According to LDA, an atomically thin sheet of rhombohedral BiSbSeTe2 (space group R3m) (1L nanosheet) (remark: doubtful) has an electron affinity of 5.01 eV.